Q: What does HSE06 hybrid DFT give for InGa2N3 (Cmc21)?
A: The κ$_{L}$ along the highest-κ$_{L}$ direction (BTE, HSE06, 300 K) is 74.26 W m-1 K-1.